Simulation summary

When monoclinic Y2I3 (C2/m) is calculated with r2SCAN+rVV10, the shear modulus is 9.8 GPa, the Young's modulus is 24.5 GPa, the Poisson ratio is 0.25, the density is 4.79 g/cm³, the hydrostatic bulk modulus is 15.1 GPa and the universal anisotropy index is 1.2.